Simulation summary

crystal  case  theory  remark  C 1s core ionization energy (relative to the vacuum level of the surface with no adsorbate, calibrated using one experimental peak) [eV]
dried amorphous SiO2, with strained, exposed Si and 1.4 free OH per nm²  C atom (bonded to 2 H and 2 C; C-C 1.53 Å; one of 2 alike) of intact adsorbed HexSH, coverage 0.69 per nm²  PBEsol ΔSCF on r2SCAN+rVV10 geometries  its lab check passed, but had no case like this; one small patch, and a learned potential made the glass; the surface is metastable, as it has a lower form  290.78